CH3F adsorbed on the Pt (111) facet
functional: optB88-vdW//rev-vdW-DF2
remark: the same calculation in rev-vdW-DF2 missed its lab check
surface binding energy of the adsorbate, Eb (negative if bound): -0.27 eV
formation energy relative to CH4(g), HF(g) and H2(g): 0.80 eV

amorphous InGaZnO4 of low density (4.75 g/cm³), O atom (bonded to 1 In, 1 Ga and 1 Zn at 1.83 to 2.12 Å), defect-free, quenched sample 8
functional: r2SCAN with semicore states
remark: such values missed their lab check; a learned potential made the glass
¹⁷O quadrupolar coupling constant C_Q: 5.13 MHz

gas-phase silyl group transfer between AlH(CH3)2 and SiH4 producing Al(SiH3)(CH3)2 and H2
functional: CCSD(T)//ωB97X-D3(BJ)
remark: not checked against measurements
enthalpy of reaction at 298 K: 10.8 kJ/mol

hydroxylated monoclinic HfO2(-111) with 2.3×10¹⁴ cm⁻² terminal and 2.3×10¹⁴ cm⁻² bridging OH groups, reaction O-H* + Si2Cl6 → O-Si(SiCl3)Cl2* + HCl (first ligand exchange; SiCl3 = trichlorosilyl), slab model with a 1.31 nm² lateral cell
functional: rev-vdW-DF2//r2SCAN+rVV10
remark: r2SCAN+rVV10 missed its lab check on barriers; a higher saddle may lie on the way; the saddle may be that of another motion
activation barrier from an intermediate: 0.75 eV
relative energy of the transition state (zero = separated reactants): -1.01 eV
reverse reaction barrier measured from an intermediate: 1.40 eV
overall activation energy, largest rise from any state to a later one, with desorption included: 1.17 eV

the gas-phase dissociation SiCl3(acac) → SiCl2(acac) + Cl, acac: acetylacetonato
functional: B2GP-PLYP-D3(BJ)//ωB97X-D3(BJ)
remark: not checked against measurements
0 K bond dissociation energy: 2.88 eV

non-crystalline Si3N4 with 4.3 surface NH2 and 4.3 surface NH per square nanometer, reaction N-H* + Hf(MeCp)2Me2 → N-Hf(MeCp)2Me* + CH4 (Hf(MeCp)2Me2 = dimethylbis(methylcyclopentadienyl)hafnium) at a full inhibitor layer of acetic acid (bound by AcOH + NH2* → C2H3O2* + NH3; 4.3 per nm²), 1.16 nm² surface unit cell, gas-phase pressure of 10 Pa
functional: transition-state theory on HSE06-D3(BJ)//r2SCAN+rVV10
remark: not checked against measurements; its edge-sharing tetrahedra may be unusually reactive; one patch of a glass that a learned potential made; the slab has a lower form; with estimated vibrations
log10 of the first-order rate constant for reaction of the adsorbed species, in s⁻¹, at 250 °C: -14.9

V_O defect in amorphous Ga-Zn oxide, Ga/Zn = 1/2, average over samples
functional: HSE06 (relaxed in HSE06)
remark: a learned potential made the glass; not checked against measurements
percolation threshold energy for long-range hopping above the most stable site, charge state +2: 1.56 eV

loss of Cl⁻ from AuCl(NH3) on gas-phase electron attachment to leave neutral Au(NH3)
functional: r2SCAN-D4//ωB97X-D3(BJ)
remark: not checked against measurements
thermochemical threshold Eth(0 K): 0.84 eV

brookite TiO2 with 1 Ti replaced by Zr in a cell of 16 formula units, fully relaxed, space group P1
functional: r2SCAN+rVV10
remark: not checked against measurements; the brookite cell's phonons weren't tested
lattice constant along the shortest axis: 5.149 Å
middle value of the three lattice constants: 5.463 Å
length of the longest unit-cell vector: 9.219 Å
Vf.u.: 32.41 Å3
maximum atomic displacement from ideal positions: 0.18 Å

the reaction ring-C6* → chain-C6* on Co/Si-terminated CoSi(100), chain-C6: a chain of bare carbon atoms, ring-C6: a ring of bare carbon atoms
functional: r2SCAN+rVV10//rev-vdW-DF2
remark: the same calculation in rev-vdW-DF2 missed its lab check; the surface itself rearranges; the barrier may be too low, as DFT didn't follow the whole path; the slab's lower magnetic state isn't used
reaction barrier measured from the adsorbed reactant: 0.58 eV

Si2H6 adsorbate on a clean NiAl(110) substrate, non-dissociative adsorption, θ = 1.08 nm⁻²
functional: r2SCAN+rVV10
remark: this method missed its lab check; partly dissociated, with a bond stretched by over 18%
adsorption energy, negative when adsorption is favourable: -2.30 eV

a 5-layer stack of WSe2 in AbA BcB CbC BcB CbC stacking, sites lettered from the bottom, anions in capitals
functional: r2SCAN+rVV10
Δz between the facing atomic planes of layers 1 and 2 (bottom layer = 1): 3.281 Å
Δz between the facing atomic planes of layers 2 and 3 (bottom layer = 1): 3.260 Å
Δz between the facing atomic planes of layers 3 and 4 (bottom layer = 1): 3.261 Å
Δz between the facing atomic planes of layers 4 and 5 (bottom layer = 1): 3.268 Å